Simulation summary

## Bi4SnS7 (P21/m)
r2SCAN+rVV10 shifted to the HSE06 gap results
refractive index at 589 nm (at 25° from c): 3.85
refractive index at 589 nm (along b): 4.38
refractive index at 589 nm (at 11° from a): 4.45

## LaCu₂InSi (P4/nmm, #129)
DFT (r2SCAN) results
electrons per atom (filled shells, La 5d): 2.3
band centre from the Fermi level (filled shells, La 5d): -2.33 eV
electrons per atom (filled shells, La 4f): 0.2
band centre from the Fermi level (filled shells, La 4f): -1.83 eV
electrons per atom (filled shells, Cu 3d): 9.7
band centre from the Fermi level (filled shells, Cu 3d): -3.27 eV

## Li4CoPtO6 (C2)
r2SCAN+U results
effective density of valence states at 300 K: 8.8e+19 per cm³
distance to the next valence band of its spin: 0.33 eV
distance to the valence top of the other spin: 0.02 eV

## Tl₃Ni₂CoF₉ (P3̄m1, #164)
r2SCAN+U results
theoretical least direct gap: 3.66 eV
theoretical band gap with spin-orbit coupling: 3.60 eV

## HfTiPd2 (P4/mmm)
DFT (r2SCAN) results
nearest neighbours (Hf–Pd): 2.84 Å
nearest neighbours (Ti–Pd): 2.84 Å

## LaBTeO₅ (Pbca, #61)
DFT (r2SCAN) results
formation energy: -2.52 eV/atom

## CrSbSe (P2₁/c, #14)
DFT (r2SCAN) results
volume: 22.5 Å³/atom

## Rb₂NaScSb₂ (Ibam, #72)
r2SCAN+rVV10 results
formation energy: -0.82 eV/atom

## Mn₂CoAl (P4mm, #99)
DFT (r2SCAN) results
quadrupole coupling size (Al): 1.04 MHz
highest NQR line (Al): 0.312 MHz

## TmYAg₂Se₄ (Cmm2, #35)
DFT (r2SCAN) results
mean Bader basin volume (Ag): 21.1 Å³
mean Bader basin volume (Tm): 15.2 Å³
mean Bader basin volume (Y): 15.1 Å³
mean Bader basin volume (Se): 30.2 Å³

## CsCoAsCl6 (C2)
r2SCAN+U+rVV10 shifted to the HSE06 gap results
onset of direct absorption at 1 per μm: 3.73 eV
theoretical onset above band gap: 0.00 eV
onset of direct absorption at 10 per μm: 4.76 eV
direct absorption at 589 nm: 0.00 per μm
efficiency of an ideal solar cell 0.5 μm thick by direct absorption: 0.4 %

## C₁₆H₂₈N₂O₅ (P1, #1)
r2SCAN+rVV10 results
volume: 8.2 Å³/atom

## MnCr2NbO8 (Cmmm)
r2SCAN+U results
electrons per atom (filled shells, O 2p): 4.9
band centre from the valence band top (filled shells, O 2p): -3.65 eV

## KRu(PO₄)₂ (P1̄, #2)
DFT (r2SCAN) results
Neel temperature: 52 K
mean field temperature: 213 K
Curie Weiss temperature: -287 K
magnon bandwidth: 43 meV
fastest magnon speed: 30 km/s

## MgAg₆Sb (P4/mmm, #123)
DFT (r2SCAN) results
width of hyperbolic range: 0.00 eV
mean interband ε2 from 800 to 2500 nm: 40

## Ba₄SiBr₄ (C2/m, #12)
r2SCAN+rVV10 shifted to the HSE06 gap results
theoretical onset above band gap: 0.10 eV
onset of direct absorption at 10 per μm: 1.72 eV
direct absorption at 589 nm: 27 per μm
efficiency of an ideal solar cell 0.5 μm thick by direct absorption: 28.1 %

## Li₂ZrN₂ (lithium zirconium nitride) (P3̄m1, #164)
DFT (r2SCAN) results
shear modulus: 122 GPa
Young's modulus: 285 GPa
Poisson ratio: 0.17
density: 4.37 g/cm³
hydrostatic bulk modulus: 138 GPa
universal anisotropy index: 0.40

## Ti2Rh6H (Fm-3m)
DFT (r2SCAN) results
mean Bader charge (Ti): 1.57 e
mean Bader charge (Rh): -0.51 e
mean Bader charge (H): -0.10 e

## Cr₂Ni₃Rh₄ (C2/m, #12)
DFT (r2SCAN) results
magnetic moment: 0.17 μB/atom

## La₄Sb₂O (P2₁/m, #11)
r2SCAN+rVV10 results
electrons per atom (filled shells, La 5d): 2.0
band centre from the Fermi level (filled shells, La 5d): -2.25 eV
electrons per atom (filled shells, La 4f): 0.2
band centre from the Fermi level (filled shells, La 4f): -2.17 eV
electrons per atom (filled shells, Sb 5s): 1.5
band centre from the Fermi level (filled shells, Sb 5s): -9.29 eV

## LaRhAgGa₂ (P4/nmm, #129)
DFT (r2SCAN) results
mean Bader basin volume (La): 22.4 Å³
mean Bader basin volume (Rh): 20.4 Å³
mean Bader basin volume (Ag): 23.0 Å³
mean Bader basin volume (Ga): 17.2 Å³

## LaCuO₃ (Ama2, #40)
DFT (r2SCAN) results
r2SCAN gap without the coupling: 1.25 eV

## ScCo₂Sn (P6₃/mmc, #194)
DFT (r2SCAN) results
theoretical band gap: 0.00 eV

## Ra2H2Po (I4/mmm)
r2SCAN with spin–orbit coupling results
r2SCAN gap with the coupling: 1.26 eV

## Y₂MgSnO₆ (R3, #146)
DFT (r2SCAN) results
hole mass (in the ab plane): 4.4 m_e
hole mass (along c): 3.8 m_e

## Sc₄AgAu₅ (P4/mmm, #123)
DFT (r2SCAN) results
permittivity at 633 nm (ε1): -3.4
permittivity at 633 nm (ε2): 9.8

## RhPdGaAl (P4mm)
DFT (r2SCAN) results
bulk modulus: 185 GPa

## La₃CrS₆ (Pnnm, #58)
DFT (r2SCAN) results
shear modulus: 39.2 GPa
Young's modulus: 101 GPa
Poisson ratio: 0.28
density: 4.84 g/cm³
hydrostatic bulk modulus: 77.5 GPa
universal anisotropy index: 0.27

## Cs₃Rb₃Zn₂O₅ (Cm, #8)
r2SCAN shifted to the HSE06 gap results
onset of direct absorption at 1 per μm: 3.19 eV
theoretical onset above band gap: 0.15 eV
onset of direct absorption at 10 per μm: 4.00 eV
direct absorption at 589 nm: 0.00 per μm
efficiency of an ideal solar cell 0.5 μm thick by direct absorption: 2.7 %

## Ni₃Cu (I4/mmm, #139)
DFT (r2SCAN) results
unscreened plasma energy of free electrons: 6.20 eV
least unscreened plasma energy over polarisations: 5.90 eV
lowest plasmon: 4.95 eV
width of clear window above plasmon: 0.00 eV
plasmonic quality −ε1/ε2 at 633 nm: 0.78
sunlight absorbed by an opaque piece: 27 %

## Mn₃Fe₅ (Pmm2, #25)
DFT (r2SCAN) results
density: 7.40 g/cm³

## Ba₂Pd₃CuSb₄ (P4̄m2, #115)
DFT (r2SCAN) results
states at the Fermi level: 0.49 per eV per atom